- Ru7Ti2 (space group Fmmm), uniaxial strain ∥ [001]: +1%: hybrid DFT (HSE06) electronic density of states near the Fermi level (within about 0.2 eV) 0.845 states/eV per atom, strain energy 0.929 meV/atom, tension-positive uniaxial stress 2.163 GPa
- Cu2SnTe3 (space group Cmc21), +1% biaxial strain in the (001) plane: MACE-MPA-0 (machine-learned potential) strain energy 1.359 meV/atom, average of the two in-plane principal stresses (tension taken as positive) 0.728 GPa